{"compound": "InP (F-43m) with Pb replacing 1.56% of the In atoms (3.1×10²⁰ cm⁻³)", "system": "without spin-orbit coupling, r2SCAN+rVV10 cell size and shape kept as before doping, periodically spaced neutral dopants", "method": "r2SCAN", "remark": "not checked against measurements", "theoretical band gap Eg of the undoped host [eV]": 1.076}
{"compound": "SiGe (F-43m) with Se on 1.56% of the Ge sites (3.7×10²⁰ cm⁻³)", "system": "ordered alloy, periodic array of neutral dopants, at the undoped r2SCAN lattice, no spin-orbit coupling", "method": "TASK on r2SCAN geometries", "remark": "not checked against measurements", "theoretical band gap Eg of the undoped host [eV]": 1.105}
{"compound": "heavily As-doped γ-InSe (R3m), [As] = 1.1×10²¹ cm⁻³ (6.25% of Se sites)", "system": "bulk layered material, dopants in the neutral charge state, periodically repeated, on the site beside 3 In below the midplane of its layer (along z), pristine-host r2SCAN+rVV10 cell, 3m point symmetry, without SOC", "method": "HSE06 on r2SCAN+rVV10 geometries", "remark": "not checked against measurements", "theoretical band gap Eg of the undoped host [eV]": 1.119}
{"compound": "2H polytype of WSe2 (P63/mmc) with fluorine replacing 6.25% of the selenium (2.0×10²¹ dopant atoms per cm³)", "system": "layered bulk, q = 0 dopants in a periodic supercell, cell fixed at the host r2SCAN+rVV10 lattice, dopant site m, spin-orbit coupling not included", "method": "TASK on r2SCAN+rVV10 geometries", "remark": "not checked against measurements", "theoretical band gap Eg of the undoped host [eV]": 1.395}